r²SCAN gives Sr-åkermanite (Sr2MgSi2O7) [P-421m] a formation energy per atom of -3.25 eV/atom. Measurements on Sr2MgSi2O7 (P-421m) find a formation enthalpy of -921.74 kcal/mol, or -3.3309 eV/atom (298 K).
r²SCAN predicts that α-MnMoO4 [C2/m] has a formation energy per atom of -2.14 eV/atom. Measurements on it find a formation enthalpy of -284.8 kcal/mol (298 K, solution calorimetry).
r2SCANh predicts that zircon-type ZrSiO4 has a formation energy per atom of -3.46 eV/atom. When it is measured, the formation enthalpy is -2033.4 kJ/mol, or -3.5125 eV/atom (zircon, 298 K).
r²SCAN gives PdAu4 [C2/m] a formation energy per atom of -0.06 eV/atom.
r²SCAN gives PbCaLi [P-6m2] a formation energy per atom of -0.60 eV/atom.
r²SCAN gives Au5Pd6Ge [Immm] a formation energy per atom of -0.22 eV/atom.
HSE06 gives SrZnF4 [C2/c] a formation energy per atom of -3.24 eV/atom.
r²SCAN predicts that Al2PtHf6 [P-62m] has a formation energy per atom of -0.52 eV/atom.
r²SCAN gives Zn2CoTa2O8 [C2/c] a formation energy per atom of -2.35 eV/atom.
HSE06 gives MoLuO4 [C2/c] a formation energy per atom of -2.71 eV/atom.
r2SCAN+rVV10 predicts that L10 CdPd has a formation energy per atom of -0.47 eV/atom.
r²SCAN predicts that Ni3ScSi2 [Pmmn] has a formation energy per atom of -0.74 eV/atom.
r2SCAN+U predicts that NiTlCsF6 [Imma] has a formation energy per atom of -2.38 eV/atom.
r²SCAN gives Sc3SbTe3 [Pm-3m] a formation energy per atom of -1.24 eV/atom.
HSE06+D3 gives In2AgAsTe2 [Cc] a formation energy per atom of -0.26 eV/atom.
r²SCAN gives Fe4NbMg [F-43m] a formation energy per atom of 0.02 eV/atom.